magnesium mercury sulfide (MgHg2S3) [Imm2], H_i defect | a hydrogen-like model (on r2SCAN+rVV10's band mass) (remark: a hydrogen-like estimate) | depth of the deepest CTL from the closest band edge 0.01 eV | position of the defect's donor level below E_CBM 0.01 eV
Ba5(BO3)3(CN) [C222_1] | HSE06 | calculated band gap 5.07 eV
sulvanite-type copper tantalum sulfide(1 0 0) [P-43m] | RPBE | H adsorption energy (RPBE) 0.68 eV
tantalum ruthenium silicide (Ta11RuSi24) [C2], (1 3 0) facet | PBEsol | surface energy γ 2.42 J m⁻²
gallium aluminum telluride (GaAl2Te3) [C2/m], light: sun, lifetime: 1, gap: HSE06, bands: semilocal | AMSET (on r2SCAN's bands) | electron drift mobility in the PV cell 88.0 cm² V⁻¹ s⁻¹ | hole drift mobility in the PV cell 70.9 cm² V⁻¹ s⁻¹
Sn8MoO12(SO4)7 [C2] | r2SCANh | formation energy from the elements -1.56 eV/atom
zirconium nickel arsenide (Zr2Ni2As3) [C2/m] | r2SCAN | bulk modulus 138 GPa
barium indium oxide [Ima2] | r2SCAN | rigidity modulus 42 GPa | elastic modulus 111 GPa